Calculated properties

Na2LiSbO4 (space group P-6m2), neutral O vacancy (next to 1 Sb), under -1% of biaxial strain in the (0001) plane (on the ordered crystal's own axes), 32-atom cell, from the pure elements / PBEsol / formation energy 1.26 eV